First-principles data

crystal; symmetry; theory; result
Cl2 Na4 O1; I4/mmm, no. 139; r2SCAN+rVV10; cell volume per atom 19.0 Å³/atom
F7 Fe1 Mn1 Na1; C2/c, no. 15; r2SCAN+U; density ρ 3.06 g/cm³